Mn-Sn compound Mn₃Sn in P4mm, tetragonal by hybrid DFT (HSE06) (remark: doubtful) → computed band gap 0.00 eV [lab value: Mn3Sn (P63/mmc): band gap 0 eV (a metal, no gap)]
half-Heusler BiIrHf in F4̄3m, cubic by DFT (PBEsol) → shear modulus (Hill average) 59.69 GPa, Young's modulus (Hill average) 158.2 GPa, elastic constant C11 232.1 GPa, elastic constant C12 109.7 GPa, elastic constant C44 58.70 GPa, Poisson's ratio (Hill average) 0.325
CNH₆F in R3m, rhombohedral by r2SCAN+D3(BJ)+SOC → volume 8.2 Å³ per atom
Al4N2PSb in Pm, +1% uniaxial strain along [001] by MGGAC → computed band gap 0.00 eV
ordered Mg₀.₂Cd₀.₄Hg₀.₄Se in R3m, rhombohedral by DFT (LDA) → volume 27.5 Å³ per atom
CaMgBiI (calcium magnesium bismuth iodide) in R3̄m, rhombohedral by r2SCAN+D3(BJ) → volume 34.1 Å³ per atom
LaZr₃N₄ (lanthanum zirconium nitride) in Cmmm, orthorhombic by MACE-MPA-0 (machine-learned potential) → volume 13.5 Å³ per atom
Hf-Pd-Cd compound HfPd₆Cd in P4/mmm, tetragonal by rMS-RPBEl → density of states within about 0.2 eV of the Fermi level 0.755 states/eV per atom